Calculations on Rb3Cr(O2)4 (space group I-42m, No. 121) with r²SCAN shifted to the HSE06 gap yield a n(0) of 1.76, an ε_∞ of 3.08, a refractive index at 589 nm of 1.79, an optical birefringence (λ → ∞) of 0.027, an optical anisotropy Δn (589 nm) of 0.023 and an Abbe number of 26.
Calculations on SrTcO4F (space group C2/m, No. 12) with r²SCAN shifted to the HSE06 gap yield a n(0) of 1.77, an ε_∞ of 3.14, a refractive index at 589 nm of 1.82, an optical birefringence (λ → ∞) of 0.045, an optical anisotropy Δn (589 nm) of 0.049 and an Abbe number of 25.
With r²SCAN+U shifted to the HSE06 gap, we obtain for Ca2MoO4F (space group C2/m, No. 12) a n(0) of 2.13, an ε_∞ of 4.56, a refractive index at 589 nm of 2.23, an optical birefringence (λ → ∞) of 0.327, an optical anisotropy Δn (589 nm) of 0.388 and an Abbe number of 15.
Calculations on calcium cadmium zinc oxide (CaCd2ZnO4) (space group P2/m, No. 10) with r²SCAN shifted to the HSE06 gap yield a n(0) of 2.12, an ε_∞ of 4.50, a refractive index at 589 nm of 2.22, an optical birefringence (λ → ∞) of 0.018, an optical anisotropy Δn (589 nm) of 0.024 and an absorption threshold for vertical transitions at α = 1 μm⁻¹ of 2.81 eV.
With r²SCAN shifted to the HSE06 gap, we obtain for strontium lead neptunium oxide (SrPb2NpO8) (space group Cmmm, No. 65) a n(0) of 2.18, an ε_∞ of 4.77, a refractive index at 589 nm of 2.30, an optical birefringence (λ → ∞) of 0.177, an optical anisotropy Δn (589 nm) of 0.196 and an absorption threshold for vertical transitions at α = 1 μm⁻¹ of 2.57 eV.
With r²SCAN+rVV10 shifted to the HSE06 gap, we obtain for C2H5N3S2 (space group P21, No. 4) a n(0) of 1.97, an ε_∞ of 3.89, a refractive index at 589 nm of 2.06, an optical birefringence (λ → ∞) of 0.448, an optical anisotropy Δn (589 nm) of 0.549 and an Abbe number of 13.
With r²SCAN shifted to the HSE06 gap, we obtain for TlC3H2Se (space group P-1, No. 2) a n(0) of 2.46, an ε_∞ of 6.07, a refractive index at 589 nm of 2.82, an optical birefringence (λ → ∞) of 0.132, an optical anisotropy Δn (589 nm) of 0.177 and an absorption threshold for vertical transitions at α = 1 μm⁻¹ of 2.31 eV.
With r²SCAN+U shifted to the HSE06 gap, we obtain for Cu2Mn3Cr(PO4)6 (space group P1) a n(0) of 1.99, an ε_∞ of 3.96, a refractive index at 589 nm of 2.30, an optical birefringence (λ → ∞) of 0.097, an optical anisotropy Δn (589 nm) of 0.294 and an absorption threshold for vertical transitions at α = 1 μm⁻¹ of 2.17 eV.